rVV10 run on 1T-hafnium ditelluride in P-3m1, no. 164, Ta on the Hf site, 1 of 9 replaced finished: N(E) within ~0.4 eV of E_F = 0.346 states/eV per atom
DFT-LDA run on (10-11) PdRh surface in P-3m1, no. 164, d_slab = 9.1 Å finished: electron work function = 5.08 eV
GGA-PBEsol run on Al2In2P3Sb in Cm, no. 8 finished: reciprocal of the direction-averaged inverse hole effective mass = 0.193 m0
HSE run on AgCuGa2Se2Te2 in C2, no. 5, I on the Te site, 1 of 10 replaced (remark: doubtful) finished: ΔE_sub = 1.12 eV
r2SCAN+rVV10 run on O5PbSr4 in I4, no. 79, neutral Sr on the Pb site, 40-atom host supercell, chemical potentials taken from the elemental phases (remark: doubtful: it includes the strain energy of another functional's geometry) finished: defect formation enthalpy ΔH_f = -3.50 eV
r²SCAN run on MgSiO3 post-perovskite in Cmcm, Sb substituting for Mg, 1 in 12 finished: total spin moment m_s of the cell = 1 Bohr magnetons, largest local spin magnetic moment μ_spin = 0.198 Bohr magnetons
GGA-PBEsol run on Fe2Si3 in P-3m1, no. 164, neutral Si vacancy defect (11-fold site), Si-rich environment, 30 atoms per supercell finished: defect formation enthalpy ΔH_f = 2.96 eV
r²SCAN run on CdZn2S3 in Cc, (010) surface, 11.7 Å film finished: electron affinity (EA) = 3.75 eV
r²SCAN run on TaNbAu2 in Cmm2, (010) surface, 4.2 Å film finished: surface formation energy = 1.73 J/m²
TASK run on Cd2HgSSe2 in P3m1 finished: calculated direct gap E_g,dir = 1.046 eV
r2SCAN-L run on Ag2Pt2Ta in Cm, no. 8 finished: formation energy per atom = -0.22 eV atom⁻¹
GGA-PBEsol run on (11-20) Ag4BaMg2Zn surface in R-3m, no. 166, d_slab = 4.6 Å finished: electron work function = 3.43 eV